Crystal & System & Theory & Remark & Integrated spin density summed over all Hf sites [electrons] & Integrated spin density summed over all O sites [electrons] & Integrated spin density summed over all W sites [electrons] \\
\hline
ferroelectric orthorhombic hafnium oxide & W-on-Hf substitution, q = -2, S = 1, approximate C1 symmetry & PBEsol on HSE06 geometries & this charge is never the stable one; the electron may be partly the host's own & 0.14 & 0.48 & 1.39 \\